Calculated properties

Within PBEsol, an isolated Ru adatom on Ta(110) with 25% Mg in the top layer (remark: the same calculation in r2SCAN+rVV10 missed its lab check on metal adatoms; the adatom is metastable, as it's lower once it enters or rearranges the surface; the added element's arrangement is assumed) is found to have an adsorption energy relative to the free atom (negative = bound) of -7.817 eV.
Within RPBE, an individual C atom on the (110) surface of Rh (remark: not checked against measurements) is found to have an adsorption energy relative to the free atom (negative = bound) of -7.231 eV.
Within PBEsol, a single adatom of C on a one-layer-thick WS2 sheet (remark: not checked against measurements) is found to have an adsorption energy relative to the free atom (negative = bound) of -2.120 eV.
Within PBEsol, an individual H atom on the (0001) surface of Mg (remark: not checked against measurements) is found to have an adsorption energy relative to the free atom (negative = bound) of -2.424 eV.
Within rev-vdW-DF2, a single Ti adatom on clean ZrN(100) (remark: the same calculation in r2SCAN+rVV10 missed its lab check on metal adatoms; the program warned about an electronic state) is found to have an adsorption energy relative to the free atom (negative = bound) of -3.547 eV.
Within r²SCAN+rVV10, an individual S atom on the (100) surface of Ni (remark: not checked against measurements) is found to have an adsorption energy relative to the free atom (negative = bound) of -6.178 eV.
a single Ga adatom on clean InAs(110) was studied in PBEsol (remark: the same calculation in r2SCAN+rVV10 missed its lab check on metal adatoms), where its adsorption energy relative to the free atom (negative = bound) equals -2.247 eV.
a single Y adatom on bare InP(110) was studied in rev-vdW-DF2 (remark: the same calculation in r2SCAN+rVV10 missed its lab check on metal adatoms; the adatom is metastable, as it's lower once it enters or rearranges the surface; it lies within the top layers, so is no ordinary adatom), where its adsorption energy relative to the free atom (negative = bound) equals -4.689 eV.
an individual Co atom on the (100) surface of Fe was studied in RPBE (remark: the same calculation in r2SCAN+rVV10 missed its lab check on metal adatoms), where its adsorption energy relative to the free atom (negative = bound) equals -4.158 eV.
an individual platinum atom adsorbed on the (111) surface of silver under an equibiaxial compressive strain of 1.5% was studied in PBEsol (remark: the same calculation in r2SCAN+rVV10 missed its lab check on metal adatoms), where its adsorption energy relative to the free atom (negative = bound) equals -4.218 eV.
Within r²SCAN+rVV10, N on 1L 1T-ZrS2 (one adsorbed atom) (remark: not checked against measurements; the adatom is metastable, as it's lower once it enters or rearranges the surface) is found to have an adsorption energy relative to the free atom (negative = bound) of -1.840 eV.
Within PBEsol, an individual Co adatom on Ru(0001) in the presence of 0.25 ML of coadsorbed O (remark: the same calculation in r2SCAN+rVV10 missed its lab check on metal adatoms; functionals disagree on its spin; the added element's arrangement is assumed) is found to have an adsorption energy relative to the free atom (negative = bound) of -4.196 eV.
an isolated aluminum atom adsorbed on pristine monoclinic HfO2(-111) was studied in HSE06+D3(BJ)//r²SCAN+rVV10 (remark: the same calculation in r2SCAN+rVV10 missed its lab check on metal adatoms), where its adsorption energy relative to the free atom (negative = bound) equals -2.511 eV.
an individual Y atom on the (100) surface of Ir was studied in PBEsol (remark: the same calculation in r2SCAN+rVV10 missed its lab check on metal adatoms), where its adsorption energy relative to the free atom (negative = bound) equals -7.851 eV.
a single Bi adatom on Au(111) was studied in RPBE (remark: the same calculation in r2SCAN+rVV10 missed its lab check on metal adatoms), where its adsorption energy relative to the free atom (negative = bound) equals -2.414 eV.
Within PBEsol, an individual Zr atom on the (110) surface of Cu (remark: the same calculation in r2SCAN+rVV10 missed its lab check on metal adatoms; the adatom is metastable, as it's lower once it enters or rearranges the surface) is found to have an adsorption energy relative to the free atom (negative = bound) of -5.718 eV.
a single Ru adatom on two layers of pseudomorphic Cu on Pt(111) was studied in r²SCAN+rVV10 (remark: this method missed its lab check on metal adatoms; the adatom is metastable, as it's lower once it enters or rearranges the surface; the adatom is partly embedded, or the surface buckles under it; functionals disagree on its spin; the slab's magnetism may be an artefact; the added element's arrangement is assumed), where its adsorption energy relative to the free atom (negative = bound) equals -4.273 eV.
Within PBEsol, a single Al adatom on bare rutile TiO2(110) (remark: the same calculation in r2SCAN+rVV10 missed its lab check on metal adatoms; the adatom is metastable, as it's lower once it enters or rearranges the surface; depends on the slab's thickness) is found to have an adsorption energy relative to the free atom (negative = bound) of -4.013 eV.
Sn on 1L 1T-HfS2 (one adsorbed atom) was studied in r²SCAN+rVV10 (remark: this method missed its lab check on metal adatoms; may depend on the cell and k-mesh), where its adsorption energy relative to the free atom (negative = bound) equals -1.990 eV.
Within PBEsol, a single Cr adatom on monolayer 1T-PtSe2 (remark: the same calculation in r2SCAN+rVV10 missed its lab check on metal adatoms; a closer site of lower spin may have been missed) is found to have an adsorption energy relative to the free atom (negative = bound) of -1.957 eV.
Within r²SCAN+rVV10, an individual Na adatom on the TiN(111) slab whose next-layer N sites are saturated with adsorbed NH (remark: this method missed its lab check on metal adatoms; an idealized termination) is found to have an adsorption energy relative to the free atom (negative = bound) of -1.234 eV.
an individual Mn atom on the (211) surface of W was studied in RPBE (remark: the same calculation in r2SCAN+rVV10 missed its lab check on metal adatoms), where its adsorption energy relative to the free atom (negative = bound) equals -3.438 eV.
Within PBEsol, a single Ag adatom on clean Si(100)-p(2×2) with buckled dimers (remark: the same calculation in r2SCAN+rVV10 missed its lab check on metal adatoms) is found to have an adsorption energy relative to the free atom (negative = bound) of -2.673 eV.
an isolated Co adatom on Mo(110) with 25% Bi in the top layer was studied in r²SCAN+rVV10 (remark: this method missed its lab check on metal adatoms; a lower site may have been missed; the adatom is metastable, as it's lower once it enters or rearranges the surface; functionals disagree on its spin; the added element's arrangement is assumed), where its adsorption energy relative to the free atom (negative = bound) equals -3.457 eV.
Within RPBE, an isolated Os adatom on the clean (001) surface of tetragonal β-Mo2N-type W2N (remark: the same calculation in r2SCAN+rVV10 missed its lab check on metal adatoms; the adatom is metastable, as it's lower once it enters or rearranges the surface; the surface is metastable, as it has a lower form) is found to have an adsorption energy relative to the free atom (negative = bound) of -5.983 eV.
a single W adatom on Pd(100) was studied in r²SCAN+rVV10 (remark: this method missed its lab check on metal adatoms; the adatom is metastable, as it's lower once it enters or rearranges the surface; the slab's magnetism may be an artefact), where its adsorption energy relative to the free atom (negative = bound) equals -6.667 eV.
Within rev-vdW-DF2, a single Ge adatom on clean NiAl(110) (remark: not checked against measurements) is found to have an adsorption energy relative to the free atom (negative = bound) of -3.956 eV.
an individual Cl atom on the (110) surface of Al was studied in r²SCAN+rVV10 (remark: not checked against measurements), where its adsorption energy relative to the free atom (negative = bound) equals -4.023 eV.